Computed values

According to LAK on r2SCAN geometries, an In atom (with a share of the trapped electrons; neighbours O at 2.19, 2.24, 2.29 and 2.33 Å; H at 1.96 Å; nearest metal In at 2.93 Å; 1.81 Å from the defect) at an O vacancy holding one H (charge -1; as H on metal; the missing O was bonded to 2 In and 1 Zn; nearest metals In at 1.8 Å, In at 1.8 Å, Zn at 2.0 Å, Ga at 3.0 Å and Ga at 3.4 Å) in a-InGaZnO4 obtained at a quenching rate of 3 K ps⁻¹ (remark: such values missed their lab check, which had only other elements; a learned potential made the glass; metals trap two of the electrons, and in HSE06 such forms are almost never as stable as charge +1) has a quadrupole coupling C_Q of ¹¹⁵In of 142 MHz and a field-gradient asymmetry η of 0.37.